HSE06 gives a neutral Te-on-Hg antisite in Hg2STe [I-42d] (32-atom cell) (remark: doubtful) a net spin moment of the cell of 0.000 μB.
r²SCAN+D3(BJ)-ATM gives a neutral cesium-site vacancy ($\mathrm{V_{Cs}}$) in Cs$_2$KRhF$_6$ [#225] (supercell of 40 atoms) a net spin moment of the cell of 1 μB and a largest spin moment on one atom of 0.168 μB.